First-principles data

Cs2CaSnTe4 (space group I-42m) was studied in HSE06, where its computed energy gap equals 2.03 eV. cubic UCrBa2O6 (space group Fm-3m) was studied in r2SCAN, where its computed energy gap equals 1.69 eV. rhombohedral ZrGaZnN3 (space group R3m) was studied in r2SCAN, where its cell volume per atom equals 12.0 Å^3/atom. NaLiGeS3 (space group P31) was studied in r²SCAN+rVV10, where its mass density equals 2.48 g/cc, its decomposition energy ΔEd (compound minus competing phases) equals 49 meV per atom and its cohesion energy equals 3.64 eV atom⁻¹. cubic Co2SrH6 (space group Fd-3m) was studied in PBEsol+DMFT at 600 K with a fixed double counting, where its magnetic-ion share of the DMFT DOS at the gap edge where that share is smaller (0 if gapless or if a wide band sets the gap) equals 0.0 %. Within r²SCAN+U, rhombohedral TiAlCsO4 (space group R-3m) is found to have a computed energy gap of 4.56 eV. Within HSE06, Cs2MgHgF6 (space group P4/mmm) is found to have a computed smallest direct gap of 4.90 eV. Within r²SCAN+rVV10, orthorhombic Gd2OSe2 (space group Pnma) is found to have a mass density of 7.25 g/cc, a decomposition energy ΔEd (compound minus competing phases) of 7 meV per atom and a cohesion energy of 6.14 eV atom⁻¹.